DFT results

Cu5S2Cl3 (space group C2) (wavelength: 555, thickness: 200) was studied in PBEsol, where its redness a* equals -9, its yellowness b* equals 8, its chroma C* equals 12, its share of sunlight that a flat surface absorbs equals 68 %, its transmittance of daylight through a film 200 nm thick equals 11 % and its width of the hyperbolic range of photon energy equals 0.00 eV.

Within r2SCAN+rVV10, Y2MnTe7 (space group Cmcm) (wavelength: 633, thickness: 10) is found to have a redness a* of 27, a yellowness b* of -1, a chroma C* of 27, a share of sunlight that a flat surface absorbs of 46 %, a transmittance of daylight through a film 10 nm thick of 71 % and a width of the hyperbolic range of photon energy of 1.78 eV.

Within r2SCAN, Mg4Ti7VO16 (magnesium titanium vanadium oxide) (space group R-3m) (wavelength: 633, thickness: 10) is found to have a redness a* of 37, a yellowness b* of 21, a chroma C* of 42, a share of sunlight that a flat surface absorbs of 71 %, a transmittance of daylight through a film 10 nm thick of 89 % and a mean absorption of a small sphere in water from 400 to 700 nm of 13.6 μm² per μm³.